Calculated properties

crystal, theory, result
Ir(100) with adsorbed CH2CHCHC, rev-vdW-DF2, total net Bader charge summed over the adsorbate atoms -0.44 e; adsorption-induced work function shift Δφ for a surface area of 1.19 nm² per adsorbate -0.59 eV; highest harmonic wavenumber of the adsorbate 3021 cm^-1
cyclo-C(CH2CH3)CH2CH2CH2CH2 adsorbed on Rh(100), rev-vdW-DF2, total net Bader charge summed over the adsorbate atoms 0.00 e; adsorption-induced work function shift Δφ for a surface area of 1.16 nm² per adsorbate -0.98 eV; highest harmonic wavenumber of the adsorbate 3020 cm^-1